Calculated properties

| formula | space group | case | method | remark | result | observed |
|---|---|---|---|---|---|---|
| S1 Se3 Sn2 | Pm, #6 | - | PBE+D3(BJ) | - | mean interlayer spacing ⟨d⟩ 5.954 Å | - |
| orthorhombic MgGeN<sub>2</sub> | Pna2<sub>1</sub>, #33 | - | PET-OMat-S (machine-learned potential) | - | V/N 12.1 Å³ per atom | - |
| B1 N1 | - | carbon dopant on a nitrogen site in a sheet, doped with 6.25% carbon | DFT-PBE | - | electron affinity χ 4.85 eV | - |
| TiVO4 | P-421m | (100) surface, 9.1 Å film | SevenNet-0 (machine-learned potential) | - | specific surface energy 0.50 J m⁻² | - |
| Al2 O3(11-20) slab | R3m, #160 | 10.6 Å thin film | DFT-PBEsol | - | specific surface energy 1.61 J m⁻² | Al2 O3 (phase not stated): mean surface energy = 0.905 J/m² (polycrystal) |
| WMoSe2Te2 | P-6m2 | S substituting for Te, 1 in 8 | rSCAN | - | calculated largest energy gap near the Fermi level 0.913 eV; calculated highest occupied to lowest unoccupied eigenvalue gap 0.913 eV | - |
| BaSrSi4 | C2221 | - | DFT (r2SCAN) | - | lattice parameter a 9.356 Å; length of lattice vector b 9.433 Å; c-axis length 6.637 Å; mass density 3.824 g/cm³; mean nearest-neighbor separation 2.709 Å; minimum nearest-neighbour distance 2.400 Å | - |
| Bi2 Mn1 Se2 Te2 | R3m, #160 | two-dimensional structure, 1-layer-thick film | rev-vdW-DF2 | doubtful | electron affinity χ 4.14 eV | - |
| Bi1 Sb1 Se1 Te2 | - | two-dimensional structure | r2SCAN+rVV10 | - | electron affinity χ 4.40 eV | - |
| Ag1 Cl2 Li1 | Pmmn, #59 | - | DFT (r2SCAN) | - | effective mass of electrons 0.42 m₀ | - |
| Hf3 O8 Zr1 | P-42m, #111 | neutral oxygen vacancy (next to 1 Hf and 1 Zr), cell size N<sub>atoms</sub> = 48 | HSE06@PBE | - | calculated largest energy gap near the Fermi level 3.505 eV; calculated highest occupied to lowest unoccupied eigenvalue gap 2.181 eV | - |
| Ag1 Cu1 F4(001) slab | P2<sub>1</sub>/c, #14 | 5.7 Å thin film | DFT (LDA) | - | ionisation energy 7.52 eV | - |